Calculated properties

[DFT (r2SCAN)] EuPaP2 [R-3m]: mean Bader basin volume (Eu) = 19.6 Å³, mean Bader basin volume (Pa) = 21.0 Å³, mean Bader basin volume (P) = 27.9 Å³
[DFT (r2SCAN)] Ba2AgAu7 [P-4m2]: mean Bader basin volume (Ba) = 26.0 Å³, mean Bader basin volume (Ag) = 20.8 Å³, mean Bader basin volume (Au) = 24.4 Å³